Simulation summary

compound & space group & case & functional & remark & substitution energy E$_{sub}$ [eV] \\
\hline
alpha-cobalt & P6$_3$/mmc & substitutional Re, on 1 of 36 sublattice sites & GGA-PBEsol & - & 0.35 \\
mercury(II) oxide & P3$_2$21 & Ge-for-Hg substitution, on 1 of 12 sublattice sites & MS-B86bl & doubtful: it includes the strain energy of another functional's geometry & -1.84 \\
Ga$_2$S$_2$Te & I4$_1$md & Se-for-Te substitution, on 1 of 6 sublattice sites & GGA-PBEsol & - & -0.34 \\
AgZrPO$_5$ & C2/c & As-for-P substitution, on 1 of 4 sublattice sites & AM05 & doubtful: it includes the strain energy of another functional's geometry & 3.99 \\
Sr$_4$RuMnO$_8$ & Cmmm & S-for-O substitution (next to 1 Mn), on 1 of 16 sublattice sites & HSE & not the ground state; doubtful: it includes the strain energy of another functional's geometry & 2.13 \\
ZrPd$_2$Cu & Pmmn & Ti-for-Zr substitution, on 1 of 8 sublattice sites & HSE & - & 0.62 \\
Hg$_2$Zn$_2$STe$_3$ & Cm & Sb-for-Zn substitution (next to 4 Te), on 1 of 8 sublattice sites & GGA-PBEsol & - & 2.23 \\
stannite SnHgCu2Te4 & - & Cd_Cu center, 1 in 8 & r²SCAN & - & -0.24 \\
CaF2 & Pnma & Ce substituting for Ca, 1 in 8 & PET-OMat-S (machine-learned potential) & - & 2.10 \\
Cu$_3$AsSe$_4$ & I-42m & Pd-for-As substitution, on 1 of 4 sublattice sites & OFR2 & doubtful: it includes the strain energy of another functional's geometry & -0.01 \\
In4Ga4Se7Te & Pm & Zn substituting for In (site 1 of 4), 1 in 8 & GAM & doubtful: it includes the strain energy of another functional's geometry & 0.52 \\
CdAlAsSe & R3m & Ga-for-Al substitution, on 1 of 7 sublattice sites & HSE & - & 0.46 \\